{"formula": "Pb3SnSeS3", "sg": "Pm-3m, cubic", "xc": "PBE", "atomic volume [Å³/atom]": 27.3}
{"formula": "AgInGe2O6", "sg": "R-3", "xc": "AM05", "remark": "doubtful", "reciprocal of the direction-averaged inverse hole effective mass [m₀]": 2.551}
{"formula": "ordered W0.5Mo0.5", "sg": "Cmmm, orthorhombic", "case": "(010) slab, 9.0 Å film", "xc": "LDA", "remark": "doubtful: it includes the strain energy of another functional's geometry", "surface formation energy [J m⁻²]": 3.64}
{"formula": "K2WCl6 (dipotassium hexachlorotungstate)", "sg": "Fm-3m, cubic", "xc": "PBE", "a-axis lattice constant [Å]": 9.943, "density ρ [g/cc]": 3.208, "avg. NN distance rNN [Å]": 2.633, "smallest interatomic separation [Å]": 2.380, "lab value": "a = 9.88 Å (K2PtCl6 type)"}